Simulation summary

## ZrV$_{4}$W [No. 216], neutral vanadium on the tungsten site, 24-atom simulation cell
TASK results
density of states within about 0.4 eV of the Fermi level: 1.319 states/eV per atom

## Sc$_{10}$SnSiSe$_{8}$ [No. 83]
DFT (PBEsol) results
density of states within about 0.4 eV of the Fermi level: 0.475 states/eV per atom
energy of mixing from Sc5SnSe4 and Sc5SiSe4 in the I4/m structure: 0.755 meV/atom